compound & case & functional & remark & reaction barrier with respect to the adsorbed reactant [eV] & ETS − E_separated reactants [eV] & Ea,rev (from the adsorbed products) [eV] & overall activation energy with desorption included, taken as the largest climb from any state to a later one [eV] \\
\hline
amorphous SiO2 with a surface OH concentration of 4.1 × 10¹⁴ cm⁻² & etch step (*O)3Si(OH) + HBr(g) → (*O)3SiBr + H2O(g) (HBr replacing OH), initial Si site coordination: 4 O at 1.59/1.61/1.64/1.65 Å, A_cell = 1.45 nm² & r2SCAN+rVV10 & this method missed its lab check on barriers; a lower path may exist; one patch of a glass that a learned potential made; one site of one small amorphous model; the surface is metastable, as it has a lower form & 1.42 & 0.92 & 0.54 & 1.42 \\